Calculated properties

Ni₃CuAuAg₃Sn₄ in P2/m, no. 10
functional: DFT-PBE
mean nearest-neighbour (NN) distance of gold for a coordination number of 12: 2.909 Å
mean nearest-neighbour (NN) distance of copper for a coordination number of 12: 2.897 Å